Computed values

elementary step Si2H6* → SiH3SiH2* + H* on NiSi(111) (Ni/Si termination, CO precoverage 8.6 nm⁻²), slab cell with a surface area of 1.16 nm² | harmonic transition-state theory on rev-vdW-DF2 (remark: this method missed its lab check on clean surfaces' barriers; the surface itself rearranges; the layer rearranges into a higher form than its reference, and a lower one may exist) | log₁₀ of the forward rate constant kf (s⁻¹) at 200 °C: -0.3 | log₁₀ of the forward rate constant kf (s⁻¹) at 300 °C: 1.8 | log₁₀ of the forward rate constant kf (s⁻¹) at 400 °C: 3.2 | log10 of the site-normalized backward rate constant in s⁻¹ at unit coverages, 300 °C: 4.3 | log₁₀ of the reaction probability per gas-surface collision at 300 °C, without blocking by the layer: -11.1
step in which adsorbed NH2 and adsorbed O react to give adsorbed NH and adsorbed OH on Si/Ti-terminated Ti5Si3(0001) | harmonic transition-state theory on r2SCAN+rVV10//rev-vdW-DF2 (remark: the same calculation in rev-vdW-DF2 missed its lab check on barriers; run without spin, with rev-vdW-DF2's change with spin added; the program warned about an electronic state; an adsorbed atom has sunk below the surface; a much lower path may exist) | log10(kf/s⁻¹) at 200 °C, per site at unit coverages: -15.5 | log10(kf/s⁻¹) at 300 °C, per site at unit coverages: -10.6 | log10(kf/s⁻¹) at 400 °C, per site at unit coverages: -7.2
reaction Ir(C2H4)2(Cp)* → Ir(cyclo[CCHCHCHCH])(C2H4)2* + H* on Ir(211) precovered with 7.7 O per nm², slab cell with a surface area of 1.82 nm² | harmonic transition-state theory on rev-vdW-DF2 (remark: this method missed its lab check on clean surfaces' barriers; may be too fast, as any rise to the separated fragments isn't counted) | log₁₀ of the forward rate constant kf (s⁻¹) at 200 °C: 4.7 | log₁₀ of the forward rate constant kf (s⁻¹) at 300 °C: 6.0 | log₁₀ of the forward rate constant kf (s⁻¹) at 400 °C: 7.0
elementary step SiI3N(CH3)2* → SiI2N(CH3)2* + I* on the Si-terminated ZrSi2(021) surface, axes c < a < b | harmonic transition-state theory on r2SCAN+rVV10//rev-vdW-DF2 (remark: the same calculation in rev-vdW-DF2 missed its lab check on barriers) | log₁₀ of the forward rate constant kf (s⁻¹) at 200 °C: 11.2 | log₁₀ of the forward rate constant kf (s⁻¹) at 300 °C: 11.4 | log₁₀ of the forward rate constant kf (s⁻¹) at 400 °C: 11.5 | log10 of the site-normalized backward rate constant in s⁻¹ at unit coverages, 300 °C: -4.2 | log10 of the reactive sticking coefficient at 300 °C: 0.0